Simulation summary

## Hg5S2Se2Te (Imm2)
DFT-HSE06 results
calculated bandgap energy: 0.00 eV